[rev-vdW-DF2] TS for inward diffusion of P at Mo(111), 1.9 P atoms/nm², between its most stable site on the surface and that 2.15 to 4.3 Å deep (remark: run without spin, though it may be magnetic; the saddle leads to a state with a displaced host atom): height of P above the clean surface's top atoms = -4.17 Å, distance from P to the nearest Mo = 2.20 Å, Bader charge of P = -0.88 e